At the HSE06@PBE level, a neutral missing O atom (site 3 of 3) in rhombohedral Na2Sb4O11 [R-3c, rhombohedral] (cell size N_atoms = 34) shows a calculated widest gap in the density of states around EF of 1.852 eV and a calculated E_gap (HOMO-LUMO) of 1.852 eV.